HSE06 gives a Si vacancy with added 4 H near the interface of pseudomorphic Si0.5Ge0.5 on Si(001) (3.4 angstroms inside the silicon from interface 1) (remark: one site in one model; not checked against measurements) an energy required to remove 4 H as free atoms, with the charge staying at 0 of 12.08 eV, an energy gained on binding 4 isolated hydrogen atoms, Fermi level at the VBM of Si0.5Ge0.5 of 12.08 eV, a binding energy w.r.t. 4 gas-phase H atoms (positive when bound), mid-gap Fermi level of Si0.5Ge0.5 of 11.91 eV and an energy to remove 4 H atoms to the free-atom limit, Fermi level at the bottom of the Si0.5Ge0.5 conduction band of 11.18 eV. HISS predicts that V_Si + 4 H near the SiO2/Si0.75Ge0.25(110) interface, Si0.75Ge0.25 strained to the Si lattice (2.9 angstroms inside the Si0.75Ge0.25 from interface 1) (remark: one site in one model; includes a wider rearrangement of the stack; its rebonding leaves an atom further out short of a bond; not checked against measurements) has an energy required to remove 4 H as free atoms, with the charge staying at 0 of 11.15 eV, an energy gained on binding 4 isolated hydrogen atoms, Fermi level at the VBM of Si0.75Ge0.25 of 11.13 eV and a binding energy w.r.t. 4 gas-phase H atoms (positive when bound), mid-gap Fermi level of Si0.75Ge0.25 of 11.15 eV.